With MACE-MPA-0 (machine-learned potential), we obtain for TiMo3C3N (P3m1) a volume per atom of 10.4 Å³/atom. Calculations on GeSe2 (Fdd2) with DFT-PBE yield a volume per atom of 33.8 Å³/atom. Calculations on Y₃TlSi (Pm-3m) with PET-MAD-S 1.6 (machine-learned potential) yield a volume per atom of 30.9 Å³/atom. Calculations on CdTl₄As₄Se (R3m) with MACE-MPA-0+D3(BJ) (machine-learned potential) yield a volume per atom of 29.8 Å³/atom.